First-principles data

formula  case  functional  Bader charge on B in the ground state [e]  atoms-in-molecules (AIM) charge on B with the core vacancy present and its charge counted [e]  gain in QTAIM electron population of the adsorbate due to the core hole (exaggerates the charge transfer)
hydroxylated monoclinic HfO2(-111), with 2.3 terminal OH and 2.3 bridging OH per nm²  B atom (bonded to 3 C, and to O of the surface) of intact adsorbed BMe3, coverage 0.76 per nm²  r²SCAN on r²SCAN+rVV10 geometries  2.03  0.43  0.34